Task: estimate the rev-vdW-DF2 result for Rh on the Cu site (RhCu) (next to 6 Ag and 6 Cu) in Ag3Cu2Al2 (#160) (substituted fraction x = 1/8) (remark: doubtful: it includes the strain energy of another functional's geometry).
Answer: substitution energy 0.19 eV

Task: estimate the PET-MAD-S 1.6 (machine-learned potential) result for Sn on the Ti site (SnTi) in titanium disilicide (#153) (substituted fraction x = 1/9).
Answer: substitution energy 4.50 eV

Q: What does DFT-PBEsol give for W substituting for Ti in ZrTiPd2Cu2Al2 (P-4m2) (1 in 4)?
A: The substitution energy is 2.19 eV.

Q: What does DFT-HSE06 give for Y on the Hf site (YHf) in CdI2-type hafnium(IV) telluride (substituted fraction x = 1/9) (remark: doubtful: it includes the strain energy of another functional's geometry)?
A: The substitution energy is -0.84 eV.

Q: What does DFT-PBEsol give for Ni on the Pd site (NiPd) in Pd2Cu2Sn (#12) (substituted fraction x = 1/12)?
A: The substitution energy is 0.58 eV.

Task: estimate the DFT-HSE06 result for Si on the S site (SiS) (site 3 of 3) in Cu3SbS4 (#31) (substituted fraction x = 1/16) (remark: doubtful: it includes the strain energy of another functional's geometry).
Answer: substitution energy 2.76 eV

Q: What does DFT-HSE06 give for Hf on the Y site (HfY) in beta-YDS (substituted fraction x = 1/6) (remark: doubtful: it includes the strain energy of another functional's geometry)?
A: The substitution energy is 2.89 eV.

Q: What does r²SCAN+rVV10 give for Si on the O site (SiO) in hexagonal perovskite barium nickel trioxide (substituted fraction x = 1/18)?
A: The substitution energy is 1.42 eV.

Task: estimate the DFT-PBEsol result for Mg on the Na site (MgNa) in disodium trithiocarbonate (#15) (substituted fraction x = 1/12).
Answer: substitution energy 0.18 eV

Q: What does PET-OMAD-S (machine-learned potential) give for Al on the W site (AlW) (next to 6 Se) in NbW3S2Se6 (#44) (substituted fraction x = 1/6) (remark: doubtful: it includes the strain energy of another functional's geometry)?
A: The substitution energy is 2.14 eV.

Task: estimate the mBEEF result for Zr on the Ni site (ZrNi) in Cu3Au-type Ni3Sn (substituted fraction x = 1/24) (remark: doubtful: it includes the strain energy of another functional's geometry).
Answer: substitution energy 0.23 eV

Q: What does DFT-PBEsol give for B on the C site (BC) (site 4 of 4) in ordered Ta0.875Nb0.125C (#10) (substituted fraction x = 1/16)?
A: The substitution energy is 0.06 eV.

Task: estimate the DFT-HSE06 result for Au on the Mg site (AuMg) in calcium titanate-type magnesium aluminium oxide (substituted fraction x = 1/10) (remark: doubtful: it includes the strain energy of another functional's geometry).
Answer: substitution energy 8.50 eV

Task: estimate the rMS-RPBEl result for Br on the Te site (BrTe) in Ca3NTe (#166) (substituted fraction x = 1/7) (remark: doubtful: it includes the strain energy of another functional's geometry).
Answer: substitution energy 1.30 eV

Task: estimate the DFT-HSE06 result for N on the C site (NC) (site 6 of 6) in GeSi3C3Sn (#1) (substituted fraction x = 1/12).
Answer: substitution energy -0.31 eV

Q: What does DFT-HSE06 give for Zn on the Al site (ZnAl) in Ag2CuAl (#99) (substituted fraction x = 1/8)?
A: The substitution energy is 0.21 eV.